{"compound": "α-PbO2-type TiO2 supercell of 16 formula units with 1 Ti replaced by Dy and another 1 by Ta", "system": "minimum-energy configuration among those examined, symmetry P1, at zero applied stress", "method": "r2SCAN+rVV10", "remark": "not checked against measurements; the α-PbO2-type cell's phonons weren't tested", "mean bond length of Ti [Å]": 1.939, "effective coordination number of Ti": 5.4, "mean bond length of Ta [Å]": 1.980, "effective coordination number of Ta": 5.7, "mean bond length of Dy [Å]": 2.201, "effective coordination number of Dy": 5.8}